DFT results

| Compound | Space group | Case | Functional | Remark | Result |
|---|---|---|---|---|---|
| (101)-oriented α-cristobalite SiO$_2$ with 4.9 × 10¹⁴ surface OCH$_3$ groups/cm² | - | N atom (in C6H6N; bonded to H and C, and to C of the surface; accepting an H bond from O, donating an H bond to O) of reacted aniline (split into C7H9N (with CH3 from the slab, with no bond to the surface) and H (on O)), areal coverage of 0.61 per square nanometer | PBEsol ΔSCF on r2SCAN+rVV10 geometries | not checked against measurements; other products may be lower | ΔBE(N 1s) vs. N bonded to 2 H and C in C6H5NH2(g) -1.26 eV |
| amorphous ternary oxide containing gallium and zinc in a mole ratio of 1 to 2 | - | Ga atom (bonded to 5 O; 3.69 Å from the defect) at interstitial H (charge -1; as H on metal; nearest metals Zn at 1.7 Å, Zn at 1.7 Å, Zn at 2.6 Å, Ga at 2.7 Å and Zn at 2.7 Å) | r²SCAN | such values missed their lab check; a learned potential made the glass; usually not the lowest form at this charge | quadrupole interaction constant C_Q of the ⁷¹Ga nucleus -23.4 MHz; quadrupole asymmetry parameter η 0.45 |
| isolated slab of 6 cation layers cleaved from bulk rutile TiO$_2$ (P42/mnm) along the (110) plane | - | 2×1 cell, bare faces, 1 strontium in place of titanium and 1 oxygen vacancy per 38 Å² cell, dopants in the first cation layer from the surface | r2SCAN+rVV10 | not checked against measurements | mean Sr ECoN 6.7; avg. bond length (Sr) 2.552 Å; average Bader charge of Sr 1.65 e; shortest Sr–V_O distance 1.39 Å; avg. bond-vector change (far from dopants) 0.02 Å |
| TiN/AlN/TiN stack in short circuit ((0001)-oriented wurtzite film, Ti-terminated (111) electrodes) | - | 8 cation planes thick, rock-salt TiN strained to fit the film, abrupt single-domain model, with 2/3 N added for each outermost cation at its top interface, polarized away from the top interface | RPBE on r2SCAN+rVV10 geometries | not checked against measurements; an electrode reconstructed | normal component of the electric field within the film (negative if directed against the polarisation) -3.2 MV/cm |
| an O vacancy near the interface of ZrO2/SiO2 on Si(001) | - | 1.8 Å into the amorphous ZrO2 from interface 3, the second interface of SiO2 with ZrO2, at a site bonded to 3 Zr | HSE06 | one site in one model; a lower structure may be missing; this method missed its lab check | effective electron correlation energy, U_eff, of the defect in charge state +1 0.25 eV |
| [TiCl$_2$(OH)$_3$(H$_2$O)]²⁻(aq) | - | octahedral, spin multiplicity 2 | ωB97M-V/SMD//B3LYP-D4 with 12 explicit outer waters | - | total outer-water charge (IAO) -0.60 e |
| a-Ta$_{72}$Al$_{18}$N$_{10}$ | - | formed by rapid cooling of the melt | PBEsol | a learned potential made the glass | shortest N–N distance 2.91 Å; minimum N–Al pair distance r$_{min}$ 1.95 Å; minimum N–Ta pair distance r$_{min}$ 1.99 Å; shortest Al–Al distance 2.50 Å; minimum Al–Ta pair distance r$_{min}$ 2.51 Å; shortest Ta–Ta distance 2.52 Å |
| HfZrO4 | Pc | N on O's site next to Y on Zr's site, polar orthorhombic phase, Hf and Zr in alternate (001) planes, charge +1, spin 1/2, on the O site with 2 Hf and 1 Zr at a mean 2.11 Å, about C1 symmetry, nucleus: Hf with 6 O at 2.01 to 2.20 Å and 1 N at 2.16 Å, 2.16 Å from the atom with the most spin | HSE06 | - | Voronoi spin population of the atom -0.011 electrons; l = 1 component of the spin population in the atom's PAW sphere -0.001 electrons; d contribution to the site's PAW-sphere spin magnetisation -0.012 electrons |
| (Ga + V)-doped rutile TiO$_2$ (16-f.u. cell, Ti sites substituted with 1 Ga and 1 V) | - | lowest-energy arrangement identified, zero stress, space group Cm (No. 8), axes of the ideal rutile cell with a ≤ b | LDA | not checked against measurements | lattice constant a 4.550 Å; unit-cell dimension b 4.550 Å; unit-cell edge length c 2.916 Å; V$_f$.u. 30.18 Å3; largest absolute difference between a cell angle and 90° 0.3 degrees |
| metal-insulator-metal stack (amorphous HfO$_2$, W(110) electrodes, O excess of 6.2 atoms/nm²) | - | W atom (bonded to 2 O at 2.20 to 2.35 Å, 9 W at 2.66 to 3.27 Å and 1 Al at 2.70 Å; bonded to the added Al; in the electrode's outer plane) at Al on W's site (in the electrode's outer plane) in a stack | LAK ΔSCF on r2SCAN geometries | atoms' shifts narrowly missed their lab check; one small model of the interface; the stack has a lower, rebuilt form | Fermi-level-referenced W 4f7/2 binding energy (calibrated with one measured line) 31.05 eV; E$_B$(W 4f) − mean E$_B$(W 4f, defect-free electrode interior) -0.11 eV |
| cluster of 3 Mg atoms on Ag(111) | - | most stable flat-lying geometry | r2SCAN+rVV10 | - | minimum Mg-Mg interatomic distance in the cluster 3.10 Å; min. distance to a surface silver atom 2.70 Å; Q$_{Bader}$ of the cluster 2.60 e; net Hirshfeld spin moment of the cluster 0.0 μ_B; E$_{adh}$, frozen free-cluster reference (positive = bound) 4.42 eV |
| amorphous In-Ga oxide (In:Ga = 1:1) | - | In atom (bonded to 5 O; 3.28 Å from the defect) at an O vacancy (charge 0; the missing O was bonded to 3 In and 1 Ga; nearest metals Ga at 1.6 Å, In at 2.1 Å, In at 2.3 Å, In at 2.6 Å and In at 3.2 Å) | HSE06 on r2SCAN geometries | such values missed their lab check, which had only other elements; a learned potential made the glass | C_Q (e²qQ/h) of ¹¹⁵In 308 MHz |